formula & space group & case & lab value & theory & remark & result \\
\hline
monoclinic Ga2S3 & Cc, No. 9 & Ge at the Ga position (site 2 of 2), on 1 of 12 sublattice sites & - & LDA & doubtful: it includes the strain energy of another functional's geometry & energy of substitution 2.02 eV \\
Mg6Si2SO & C2/m & - & - & r2SCAN & - & heat of formation -0.79 eV atom⁻¹ \\
orthorhombic perovskite BaTiO3 & - & - & BaTiO3 (tetragonal perovskite): band gap = 3.2 eV (approximate value) & SCAN+rVV10 & - & computed largest Eg near the Fermi energy 2.660 eV; computed E_LUMO − E_HOMO 2.660 eV \\
Ta4Mo2RuCo & R-3m, No. 166 & Ti at the Mo position, on 1 of 8 sublattice sites & - & r2SCAN & - & unit-cell parameter a 4.480 angstrom; unit-cell edge length c 21.96 angstrom; average nearest-neighbor distance at the 8-coordinate dopant site 2.771 angstrom; relative variation of the volume per atom 0.172 % \\